Computed values

According to r2SCAN+rVV10, the (107) surface of SrBe11As2P6 (space group I-4m2) has a surface energy γ of 0.81 J/m². At the r2SCAN+rVV10 level, the (103) surface of Ta3SeS8 (space group P21/m) shows a surface energy γ of 0.28 J/m².